DFT results

## hydroxylated monoclinic HfO2(001), with 7.6 bridging OH per nm², reaction O-H* + (O)2Hf(NMe2)2* → (O)3Hf(NMe2)* + HNMe2 (later ligand exchange; following O-H* + Hf(NMe2)4 → O-Hf(NMe2)3* + HNMe2 and then O-H* + O-Hf(NMe2)3* → (O)2Hf(NMe2)2* + HNMe2; the grafted Hf is bonded to three O of the surface), 1.06 nm² cell
r2SCAN+rVV10 results
remark: may be largely strain
formed Hf-O bond length in the final state (FS): 1.94 Å

## model native oxide of W: a-WO$_{3}$, 4.1 OH nm⁻², reaction O-H* + HfCp(OMe)3 → O-Hf(C5H5)(OMe)2* + MeOH (HfCp(OMe)3 = (cyclopentadienyl)trimethoxohafnium), slab cell with a surface area of 1.46 nm²
r2SCAN+rVV10 results
remark: one patch of a glass that a learned potential made
final-state (FS) bond length of the new Hf–O bond: 2.13 Å

## Si(100)-(2×1):OH,H with one OH and one H per dimer and the OH groups aligned along one side of the row, reaction O-H* + Hf(NEtMe)4 → O-Hf(NEtMe)3* + HNEtMe (first ligand exchange), lateral cell area of 1.18 nm²
r2SCAN+rVV10 results
formed Hf-O bond length in the final state (FS): 1.94 Å

## dried a-SiO$_{2}$ with strained, exposed Si sites and 1.4 free OH/nm², reaction O-H* + Hf(NEtMe)4 → O-Hf(NEtMe)3* + HNEtMe (Hf(NEtMe)4 = tetrakis(ethylmethylamido)hafnium), slab cell with a surface area of 1.45 nm²
r2SCAN+rVV10 results
remark: one patch of a glass that a learned potential made; the path is probably at a poor site; the slab has a lower form
final-state (FS) bond length of the new Hf–O bond: 1.98 Å

## hydroxylated β-Ga$_{2}$O$_{3}$(010) with a terminal-OH coverage of 5.8 per nm² and a bridging-OH coverage of 5.8 per nm², reaction O-H* + HfCl4 → O-HfCl3* + HCl (first ligand exchange), lateral cell area of 1.37 nm²
r2SCAN+rVV10 results
formed Hf-O bond length in the final state (FS): 1.88 Å

## pristine anatase TiO$_{2}$(101), reaction HfCl4 → HfCl3* + Cl* (dissociative adsorption), lateral cell area of 1.16 nm²
r2SCAN+rVV10 results
formed Hf-O bond length in the final state (FS): 1.94 Å
formed Cl-Ti bond length in the final state (FS): 2.23 Å

## model ruthenium native oxide, disordered RuO$_{2}$ on Ru(0001), OH density 3.8 per nm², reaction O-H* + HfCl4 → O-HfCl3* + HCl, slab cell with a surface area of 1.57 nm²
r2SCAN+rVV10 results
remark: one patch of a glass that a learned potential made
final-state (FS) bond length of the new Hf–O bond: 2.01 Å

## amorphous Ta2O5 with 4.7 OH per nm², reaction O-H* + HfCpCl3 → O-HfCl3* + CpH (HfCpCl3 = trichloro(cyclopentadienyl)hafnium), 1.27 nm² cell
r2SCAN+rVV10 results
remark: one patch of a glass that a learned potential made; other bonds change too; the slab has a lower form
final-state (FS) bond length of the new Hf–O bond: 1.94 Å